Calculated properties

| Crystal | System | Theory | Remark | ¹⁷O C_Q [MHz] |
|---|---|---|---|---|
| amorphous InGaZnO4 (cooled at 270 K/ps) | O atom (bonded to 1 Ga and 3 Zn; to 1 Ga and 2 Zn without the defect; 3.68 Å from the defect) at an O vacancy holding two H (charge +2; as one H on metal and a hydroxyl; the missing O was bonded to 1 In, 1 Ga and 2 Zn; nearest metals Ga at 1.8 Å, Zn at 2.1 Å, In at 2.3 Å, Zn at 2.5 Å and Zn at 3.3 Å) | HSE06 on r2SCAN geometries | such values missed their lab check; a learned potential made the glass | -4.05 |